DFT results

Compound  System  Theory  Remark  Thickness above which it is more stable than the rutile (P42/mnm) phase (at that phase's density) [nm]
a free film of α-PbO2-type (Pbcn) TiO2  bare, from bulk and surface energies alone  r2SCAN on r2SCAN+rVV10 geometries  the same calculation in r2SCAN+rVV10 missed its lab check; probably wrong, as the bulk phases come out in the wrong order  11